crystal & space group & system & theory & lowest zone-centre optic mode frequency (negative when imaginary) [cm⁻¹] \\
\hline
V2B3 & Cmcm & +3% uniaxial strain along [100], other dimensions held & PBEsol & 183.9 \\